{"formula": "AlGaLi2O4", "sg": "No. 12", "xc": "MACE-MPA-0 (machine-learned potential)", "remark": "without LO-TO splitting", "top optical phonon [cm⁻¹]": 617}
{"formula": "PtNi2CuAl6", "sg": "P3m1", "xc": "DFT-PBEsol", "remark": "without LO-TO splitting", "top optical phonon [cm⁻¹]": 380}
{"formula": "Sn2Ge3SeTe4", "sg": "No. 8", "xc": "DFT-PBE", "remark": "without LO-TO splitting", "top optical phonon [cm⁻¹]": 174}
{"formula": "VSc2N3", "sg": "No. 164", "xc": "PET-OMat-S (machine-learned potential)", "remark": "without LO-TO splitting", "top optical phonon [cm⁻¹]": 621}
{"formula": "NbYO4", "sg": "No. 4", "lab value": "NbYO4 (M fergusonite (monoclinic), C2/c): highest zone-centre phonon = 815 cm⁻¹ (powder, Raman-active modes only, Raman spectroscopy)", "xc": "DFT-PBE", "remark": "without LO-TO splitting", "top optical phonon [cm⁻¹]": 738}
{"formula": "ZnPtY", "sg": "No. 107", "xc": "MACE-MPA-0 (machine-learned potential)", "remark": "without LO-TO splitting", "top optical phonon [cm⁻¹]": 200}
{"formula": "ordered Hf0.5Zr0.5N", "sg": "No. 187", "xc": "PET-OMat-S (machine-learned potential)", "remark": "without LO-TO splitting", "top optical phonon [cm⁻¹]": 625}
{"formula": "MnFeB2", "sg": "Pmn21", "xc": "MACE-MPA-0 (machine-learned potential)", "remark": "without LO-TO splitting", "top optical phonon [cm⁻¹]": 710}
{"formula": "ZrHf2CN2", "sg": "No. 139", "xc": "MACE-MPA-0 (machine-learned potential)", "remark": "without LO-TO splitting", "top optical phonon [cm⁻¹]": 484}
{"formula": "PdZnAl4", "sg": "I422", "xc": "PET-OMAD-S (machine-learned potential)", "remark": "without LO-TO splitting", "top optical phonon [cm⁻¹]": 313}
{"formula": "Bi3SbSeTe5", "sg": "Pm", "xc": "PBE+D3(BJ)", "remark": "without LO-TO splitting", "top optical phonon [cm⁻¹]": 157}
{"formula": "Zn2Hg3SeTe4", "sg": "No. 8", "xc": "DFT-PBE", "remark": "without LO-TO splitting", "top optical phonon [cm⁻¹]": 170}
{"formula": "ordered InP0.5Sb0.5", "sg": "No. 160", "xc": "DFT-PBE", "remark": "without LO-TO splitting", "top optical phonon [cm⁻¹]": 280}
{"formula": "In6P5As", "sg": "No. 8", "xc": "PET-MAD-S 1.6 (machine-learned potential)", "remark": "without LO-TO splitting", "top optical phonon [cm⁻¹]": 327}
{"formula": "Al5P3As2", "sg": "Imm2", "xc": "DFT-PBEsol", "remark": "without LO-TO splitting", "top optical phonon [cm⁻¹]": 435}
{"formula": "MnCdTe2", "sg": "No. 164", "xc": "DFT-PBEsol", "remark": "without LO-TO splitting", "top optical phonon [cm⁻¹]": 152}
{"formula": "InCuSTe", "sg": "No. 160", "xc": "PET-OMAD-S (machine-learned potential)", "remark": "without LO-TO splitting", "top optical phonon [cm⁻¹]": 269}
{"formula": "Al4PAs2Sb", "sg": "No. 160", "xc": "DFT-PBEsol", "remark": "without LO-TO splitting", "top optical phonon [cm⁻¹]": 422}
{"formula": "GaInSSe", "sg": "No. 160", "xc": "PBE+D3(BJ)", "remark": "without LO-TO splitting", "top optical phonon [cm⁻¹]": 293}
{"formula": "Al2Ru3Nb", "sg": "No. 164", "xc": "DFT-PBE", "remark": "without LO-TO splitting", "top optical phonon [cm⁻¹]": 318}
{"formula": "SnSi2Ge3", "sg": "No. 119", "xc": "DFT-PBEsol", "remark": "without LO-TO splitting", "top optical phonon [cm⁻¹]": 386}
{"formula": "InLiTe2", "sg": "No. 156", "xc": "DFT-PBE", "remark": "without LO-TO splitting", "top optical phonon [cm⁻¹]": 336}
{"formula": "TaHf2C3", "sg": "No. 139", "xc": "MACE-MPA-0 (machine-learned potential)", "remark": "without LO-TO splitting", "top optical phonon [cm⁻¹]": 654}
{"formula": "ordered Mg0.6Zn0.4O", "sg": "No. 12", "xc": "SevenNet-0 (machine-learned potential)", "remark": "without LO-TO splitting", "top optical phonon [cm⁻¹]": 542}
{"formula": "GaAsP2", "sg": "Cm", "xc": "PET-OMat-S+D3(BJ) (machine-learned potential)", "remark": "without LO-TO splitting", "top optical phonon [cm⁻¹]": 354}
{"formula": "MoWSe3Te", "sg": "No. 26", "xc": "PET-MAD-S 1.6+D3(BJ) (machine-learned potential)", "remark": "without LO-TO splitting", "top optical phonon [cm⁻¹]": 326}
{"formula": "PdBeF6", "sg": "No. 148", "xc": "SevenNet-0 (machine-learned potential)", "remark": "without LO-TO splitting", "top optical phonon [cm⁻¹]": 547}
{"formula": "WNbTaC3", "sg": "No. 107", "xc": "PET-MAD-S 1.6 (machine-learned potential)", "remark": "without LO-TO splitting", "top optical phonon [cm⁻¹]": 617}
{"formula": "InGa4P5", "sg": "Cm", "xc": "PET-MAD-S 1.6 (machine-learned potential)", "remark": "without LO-TO splitting", "top optical phonon [cm⁻¹]": 371}
{"formula": "NbZrHfN3", "sg": "No. 44", "xc": "PET-OMAD-S (machine-learned potential)", "remark": "without LO-TO splitting", "top optical phonon [cm⁻¹]": 556}
{"formula": "BiSb3Se2Te4", "sg": "No. 8", "xc": "PET-MAD-S 1.6+D3(BJ) (machine-learned potential)", "remark": "without LO-TO splitting", "top optical phonon [cm⁻¹]": 179}
{"formula": "AlScSe3", "sg": "No. 156", "xc": "DFT (LDA)", "remark": "without LO-TO splitting", "top optical phonon [cm⁻¹]": 439}